Relaxed structures from a DFT study of the reaction AsH3(g) → AsH2* + H* (dissociative adsorption; AsH2 goes to the Al atom and H to the As atom) at two bonded surface atoms (bare Al and bare As) on clean GaAs(110)

They can include metastable forms and reference structures, such as a clean host or a free molecule. Learned potentials proposed many of the starting structures, and made any amorphous part.

A slab (AlAs31Ga29H15), relaxed in r2SCAN+rVV10 with the first 24 atoms held:
76
Lattice="11.9806 0 0 0 11.2954 0 0 0 25" pbc="T T F"
H 0 0.529 6.033
H 3.994 0.529 6.033
H 7.987 0.529 6.033
H 1.997 3.73 6
H 5.99 3.73 6
H 9.984 3.73 6
H 0 6.176 6.033
H 3.994 6.176 6.033
H 7.987 6.176 6.033
H 1.997 9.378 6
H 5.99 9.378 6
H 9.984 9.378 6
As 0 1.412 7.282
As 3.994 1.412 7.282
As 7.987 1.412 7.282
Ga 1.997 2.824 7.282
Ga 5.99 2.824 7.282
Ga 9.984 2.824 7.282
As 0 7.06 7.282
As 3.994 7.06 7.282
As 7.987 7.06 7.282
Ga 1.997 8.472 7.282
Ga 5.99 8.472 7.282
Ga 9.984 8.472 7.282
Ga -0.001 5.571 9.24
Ga 3.997 5.571 9.239
Ga 7.984 5.57 9.24
Ga 0 11.223 9.243
Ga 3.993 11.224 9.244
Ga 7.988 11.224 9.245
As 1.997 4.162 9.293
As 5.99 4.156 9.295
As 9.983 4.161 9.293
As 1.996 9.81 9.291
As 5.99 9.812 9.29
As 9.984 9.81 9.291
As 0.002 1.318 11.268
As 3.994 1.318 11.268
As 7.988 1.319 11.269
Ga 1.998 2.74 11.263
Ga 5.991 2.74 11.27
Ga 9.984 2.74 11.263
As 3.994 6.966 11.261
As 7.987 6.963 11.264
As 11.979 6.958 11.266
Ga 1.993 8.38 11.253
Ga 5.992 8.389 11.257
Ga 9.984 8.384 11.256
As 2 9.817 13.241
As 5.993 9.836 13.245
As 9.978 9.827 13.243
As 2.002 4.169 13.266
As 5.989 4.151 13.265
As 9.98 4.169 13.264
Ga 0.001 5.584 13.328
Ga 4.009 5.585 13.314
Ga 7.974 5.584 13.32
Ga 0.001 11.234 13.326
Ga 3.991 11.248 13.333
Ga 7.986 11.262 13.345
Ga 1.995 2.326 14.829
Ga 9.976 2.332 14.833
Ga 1.993 7.994 14.812
Ga 6 8.009 14.805
Ga 10.002 8.003 14.809
Al 5.976 2.477 15.033
As 3.979 1.128 15.479
As 11.976 1.144 15.484
As 7.986 1.151 15.492
As 0.004 6.799 15.487
As 4.004 6.816 15.464
As 7.997 6.822 15.467
As 5.819 3.811 17.25
H 6.68 4.987 17.611
H 4.486 4.337 17.688
H 6.115 2.925 18.429

A slab (AlAs31Ga29H15), relaxed in r2SCAN+rVV10 with the first 24 atoms held:
76
Lattice="11.9806 0 0 0 11.2954 0 0 0 25" pbc="T T F"
H 0 0.529 6.033
H 3.994 0.529 6.033
H 7.987 0.529 6.033
H 1.997 3.73 6
H 5.99 3.73 6
H 9.984 3.73 6
H 0 6.176 6.033
H 3.994 6.176 6.033
H 7.987 6.176 6.033
H 1.997 9.378 6
H 5.99 9.378 6
H 9.984 9.378 6
As 0 1.412 7.282
As 3.994 1.412 7.282
As 7.987 1.412 7.282
Ga 1.997 2.824 7.282
Ga 5.99 2.824 7.282
Ga 9.984 2.824 7.282
As 0 7.06 7.282
As 3.994 7.06 7.282
As 7.987 7.06 7.282
Ga 1.997 8.472 7.282
Ga 5.99 8.472 7.282
Ga 9.984 8.472 7.282
Ga -0.001 5.571 9.24
Ga 3.997 5.57 9.239
Ga 7.984 5.571 9.24
Ga 0 11.222 9.242
Ga 3.993 11.224 9.244
Ga 7.988 11.224 9.245
As 1.997 4.161 9.293
As 5.991 4.155 9.296
As 9.983 4.161 9.293
As 1.996 9.81 9.29
As 5.99 9.811 9.291
As 9.984 9.81 9.291
As 0 1.317 11.267
As 3.994 1.316 11.27
As 7.987 1.316 11.27
Ga 1.998 2.738 11.262
Ga 5.99 2.738 11.27
Ga 9.983 2.738 11.264
As -0.001 6.96 11.266
As 3.993 6.966 11.261
As 7.987 6.965 11.262
Ga 1.994 8.384 11.255
Ga 5.99 8.389 11.258
Ga 9.985 8.383 11.255
As 2.003 9.823 13.243
As 5.991 9.831 13.25
As 9.979 9.824 13.243
As 2.001 4.169 13.264
As 5.99 4.152 13.263
As 9.98 4.168 13.264
Ga 0 5.584 13.328
Ga 4.007 5.584 13.312
Ga 7.974 5.583 13.314
Ga 0.001 11.234 13.326
Ga 3.996 11.255 13.344
Ga 7.986 11.256 13.344
Ga 1.999 2.33 14.832
Ga 9.979 2.33 14.832
Ga 1.982 7.998 14.809
Ga 5.989 8 14.808
Ga 9.997 7.999 14.808
Al 5.988 2.491 15.042
As -0.001 1.144 15.483
As 3.989 1.146 15.486
As 7.989 1.147 15.487
As -0.001 6.798 15.487
As 3.987 6.813 15.464
As 7.994 6.814 15.464
As 5.98 3.893 17.258
H 6.015 5.385 17.367
H 4.825 3.613 18.178
H 7.091 3.557 18.213

A slab (AlAs31Ga29H15), relaxed in r2SCAN+rVV10 with the first 24 atoms held:
76
Lattice="11.9806 0 0 0 11.2954 0 0 0 25" pbc="T T F"
H 0 0.529 6.033
H 3.994 0.529 6.033
H 7.987 0.529 6.033
H 1.997 3.73 6
H 5.99 3.73 6
H 9.984 3.73 6
H 0 6.176 6.033
H 3.994 6.176 6.033
H 7.987 6.176 6.033
H 1.997 9.378 6
H 5.99 9.378 6
H 9.984 9.378 6
As 0 1.412 7.282
As 3.994 1.412 7.282
As 7.987 1.412 7.282
Ga 1.997 2.824 7.282
Ga 5.99 2.824 7.282
Ga 9.984 2.824 7.282
As 0 7.06 7.282
As 3.994 7.06 7.282
As 7.987 7.06 7.282
Ga 1.997 8.472 7.282
Ga 5.99 8.472 7.282
Ga 9.984 8.472 7.282
Ga 4.004 5.573 9.243
Ga 7.984 5.571 9.24
Ga 11.975 5.571 9.238
Ga -0.001 11.219 9.242
Ga 3.995 11.215 9.227
Ga 7.985 11.225 9.244
As 1.999 4.169 9.287
As 5.992 4.152 9.305
As 9.982 4.159 9.294
As 1.997 9.806 9.295
As 5.992 9.805 9.295
As 9.981 9.812 9.289
As 4 1.332 11.23
Ga 1.991 2.737 11.246
As 7.986 1.321 11.266
As 11.977 1.321 11.265
Ga 9.978 2.744 11.271
Ga 6.005 2.753 11.3
As 3.998 6.955 11.275
As 7.994 6.955 11.267
As 11.967 6.964 11.257
Ga 1.993 8.368 11.255
Ga 6 8.376 11.262
Ga 9.978 8.395 11.26
As 1.994 4.205 13.224
As 1.985 9.807 13.249
As 9.967 9.84 13.246
Ga 4.001 11.17 13.199
As 6 4.113 13.321
As 9.972 4.159 13.279
Ga 4.047 5.582 13.342
Ga 7.96 5.582 13.331
Ga 11.957 5.599 13.319
As 6.02 9.816 13.259
Ga 11.974 11.237 13.318
Ga 7.982 0.005 13.359
Ga 1.826 2.417 14.801
Ga 2.001 7.969 14.81
Ga 6.005 7.98 14.828
Ga 9.986 8.004 14.801
Ga 9.946 2.327 14.866
As 4.023 1.42 15.114
Al 6.151 2.766 15.394
As 7.986 1.13 15.522
As 11.949 1.123 15.511
As 4.001 6.803 15.492
As 8.008 6.804 15.484
As 11.977 6.801 15.475
H 3.822 0.476 16.275
H 4.437 3.883 17.48
As 5.946 4.063 17.472
H 6.144 2.762 18.244

A slab (AlAs31Ga29H15), relaxed in r2SCAN+rVV10 with the first 24 atoms held:
76
Lattice="11.9806 0 0 0 11.2954 0 0 0 25" pbc="T T F"
H 0 0.529 6.033
H 3.994 0.529 6.033
H 7.987 0.529 6.033
H 1.997 3.73 6
H 5.99 3.73 6
H 9.984 3.73 6
H 0 6.176 6.033
H 3.994 6.176 6.033
H 7.987 6.176 6.033
H 1.997 9.378 6
H 5.99 9.378 6
H 9.984 9.378 6
As 0 1.412 7.282
As 3.994 1.412 7.282
As 7.987 1.412 7.282
Ga 1.997 2.824 7.282
Ga 5.99 2.824 7.282
Ga 9.984 2.824 7.282
As 0 7.06 7.282
As 3.994 7.06 7.282
As 7.987 7.06 7.282
Ga 1.997 8.472 7.282
Ga 5.99 8.472 7.282
Ga 9.984 8.472 7.282
Ga 4.005 5.572 9.243
Ga 7.982 5.571 9.241
Ga 11.976 5.57 9.237
Ga -0.001 11.218 9.242
Ga 3.996 11.215 9.228
Ga 7.984 11.226 9.243
As 1.998 4.168 9.285
As 5.992 4.152 9.307
As 9.981 4.16 9.295
As 1.996 9.805 9.294
As 5.993 9.804 9.295
As 9.98 9.81 9.289
As 4 1.338 11.229
Ga 1.989 2.74 11.246
As 7.984 1.323 11.262
As 11.973 1.326 11.26
Ga 9.975 2.749 11.273
Ga 6.004 2.758 11.308
As 3.998 6.951 11.277
As 7.992 6.953 11.271
As 11.97 6.96 11.257
Ga 1.996 8.367 11.256
Ga 5.997 8.373 11.26
Ga 9.982 8.387 11.254
As 1.992 4.204 13.226
As 1.984 9.821 13.242
As 9.973 9.834 13.233
Ga 4.003 11.184 13.201
As 6.004 4.11 13.34
As 9.969 4.157 13.288
Ga 4.046 5.579 13.35
Ga 7.959 5.585 13.34
Ga 11.955 5.599 13.323
As 6.014 9.817 13.251
Ga 11.972 11.243 13.312
Ga 7.987 11.283 13.338
Ga 1.827 2.415 14.801
Ga 1.984 7.986 14.802
Ga 5.993 7.988 14.825
Ga 9.979 8.011 14.801
Ga 9.947 2.314 14.867
As 4.028 1.43 15.126
Al 6.187 2.737 15.402
As 8.002 1.086 15.504
As 11.952 1.115 15.511
As 3.98 6.822 15.486
As 7.998 6.818 15.486
As 11.969 6.81 15.475
H 3.821 0.473 16.277
H 5.655 5.111 17.108
As 6.028 3.737 17.632
H 7.512 4.06 17.599

A slab (AlAs31Ga29H15), relaxed in r2SCAN+rVV10 with the first 24 atoms held:
76
Lattice="11.9806 0 0 0 11.2954 0 0 0 25" pbc="T T F"
H 0 0.529 6.033
H 3.994 0.529 6.033
H 7.987 0.529 6.033
H 1.997 3.73 6
H 5.99 3.73 6
H 9.984 3.73 6
H 0 6.176 6.033
H 3.994 6.176 6.033
H 7.987 6.176 6.033
H 1.997 9.378 6
H 5.99 9.378 6
H 9.984 9.378 6
As 0 1.412 7.282
As 3.994 1.412 7.282
As 7.987 1.412 7.282
Ga 1.997 2.824 7.282
Ga 5.99 2.824 7.282
Ga 9.984 2.824 7.282
As 0 7.06 7.282
As 3.994 7.06 7.282
As 7.987 7.06 7.282
Ga 1.997 8.472 7.282
Ga 5.99 8.472 7.282
Ga 9.984 8.472 7.282
Ga 4.004 5.572 9.243
Ga 7.982 5.572 9.241
Ga 11.976 5.57 9.237
Ga 3.996 11.215 9.228
Ga 7.984 11.225 9.243
Ga 11.979 11.218 9.242
As 1.999 4.169 9.285
As 5.992 4.152 9.307
As 9.981 4.161 9.294
As 1.997 9.805 9.295
As 5.992 9.804 9.296
As 9.98 9.811 9.289
As 4 1.34 11.228
Ga 1.989 2.741 11.246
As 7.985 1.323 11.262
As 11.974 1.327 11.261
Ga 9.975 2.749 11.272
Ga 6.005 2.758 11.309
As 3.999 6.948 11.279
As 7.993 6.952 11.271
As 11.971 6.96 11.257
Ga 1.997 8.366 11.256
Ga 5.997 8.372 11.261
Ga 9.982 8.387 11.254
As 1.992 4.205 13.228
As 1.983 9.822 13.24
As 9.973 9.834 13.232
Ga 4.001 11.184 13.198
As 6.002 4.106 13.344
As 9.969 4.157 13.287
Ga 7.957 5.581 13.339
Ga 11.954 5.599 13.323
As 6.013 9.819 13.25
Ga 11.97 11.243 13.31
Ga 7.988 11.283 13.337
Ga 4.046 5.578 13.354
Ga 1.827 2.414 14.801
Ga 1.983 7.989 14.801
Ga 5.991 7.99 14.823
Ga 9.978 8.011 14.8
Ga 9.95 2.314 14.865
As 4.025 1.425 15.128
Al 6.189 2.726 15.404
As 8.008 1.083 15.504
As 11.954 1.115 15.51
As 3.979 6.827 15.487
As 7.995 6.819 15.483
As 11.968 6.811 15.474
H 3.81 0.463 16.272
H 5.369 4.977 17.149
H 7.427 4.309 17.477
As 6.041 3.706 17.638
